First-principles data

Calculations on the reaction Mo(C6H6)(CO)3* → Mo(cyclo[CCHCHCHCHCH])(CO)3* + H* on Mo(110) with r²SCAN+rVV10//rev-vdW-DF2 (remark: this method puts whole depositions too far uphill) yield a surface reaction energy ΔE, each adsorbate in its own cell of -0.26 eV.